First-principles data

Q: What does r2SCAN meta-GGA give for La3Ni2Si2N3 in I4/mmm (remark: metallic, and in good metals electrons carry most of the heat)?
A: The ratio of bulk modulus to shear modulus is 2.00, the longitudinal elastic wave velocity (v_l) is 6.05 km s⁻¹, the transverse elastic wave velocity v_t is 3.31 km s⁻¹, the Debye-averaged speed of sound is 3.70 km s⁻¹, the T_D is 437 K and the minimum lattice thermal conductivity is 1.1 W/m·K.

Q: What does r2SCAN meta-GGA give for orthorhombic yttrium copper germanide (Y2Cu2Ge3) in Cmcm, No. 63?
A: The shortest Cu–Ge distance is 2.44 Å and the shortest Y–Ge distance is 2.97 Å.

Q: What does r2SCAN meta-GGA give for hexagonal Ta-Ni-Ga compound Ta2Ni3Ga in P6_3/mmc, No. 194?
A: The density of electronic states at ε_F is 0.97 per eV per atom.

Task: estimate the r2SCAN meta-GGA result for orthorhombic Ti-Pt-Zn-Ga compound TiPt2Zn2Ga in Pmc2_1, No. 26.
Answer: N(E_F) including spin-orbit coupling 0.31 per eV per atom

Q: What does r2SCAN meta-GGA give for hexagonal Ba-Cu compound BaCu2 in P6/mmm, No. 191?
A: The CIE 1976 lightness is 75, the colour parameter a* is 4, the b* value is -1 and the C*_ab is 4.

Q: What does r²SCAN+SOC give for C20H26Cl6N6O4Pu in P-1?
A: The magnitude of the valence-band spin splitting is 0.00 meV, the k-linear spin-splitting coefficient of the valence band is 0.00 eV Å, the conduction band spin-splitting energy is 0.00 meV and the conduction band spin splitting parameter α_c is 0.00 eV Å.

Task: estimate the r²SCAN+U+rVV10 result for monoclinic NiSbO2Cl in P2_1/m, No. 11.
Answer: energy above the ground-state hull 77 meV atom⁻¹, D_calc 5.27 g cm⁻³ and ΔE_f with SOC -1.230 eV per atom

Task: estimate the r2SCAN meta-GGA result for tetragonal Zr-Pd compound Zr2Pd in I4/mcm, No. 140.
Answer: magnitude of e²qQ/h at the Pd site 77.0 MHz and position of the highest-frequency peak in the palladium NQR spectrum 23.1 MHz